Within r2SCAN+SOC, a trigonal ScAu2Zn2Ga(11-20) slab (P-3m1, #164) (8.9 Å film) is found to have a WF of 4.29 eV.
Within DFT-PBEsol, the (001) surface of Tl2CdGeS4 (I-42m) (13.0 Å film) is found to have a WF of 5.44 eV.
Within DFT (LDA), Pb_In in a sheet of InSbSe3 (25% Pb) (remark: doubtful) is found to have a WF of 5.42 eV.
Within r2SCAN+SOC, a (001) slab of cubic YbB12 (ytterbium dodecaboride) (Fm-3m, #225) (3.7 Å film) is found to have a WF of 6.00 eV. Measurements on YbB12 (phase not stated) find a work function of 4.2 eV (compact sample, effective value at 1900 K, thermionic emission).
a hexagonal MgZrAl(10-10) slab (P-62m, #189) (20.4 Å film) was studied in r2SCAN+rVV10, where its WF equals 3.94 eV.
an orthorhombic Sc7Co2S2(010) slab (Imm2, #44) (20.3 Å film) was studied in HSE12s, where its WF equals 3.66 eV.
A film with its surfaces parallel to the (010) planes of Hf2ZrIn3 (about 13 Å thick ({110} on the underlying tetragonal axes), with Ga for the outermost In) was studied in rMS-RPBEl, where its WF equals 3.58 eV.
Within SCAN+rVV10, a tetragonal LaRu2Si2N(100) slab (I4/mmm, #139) (10.2 Å film) is found to have a WF of 4.35 eV.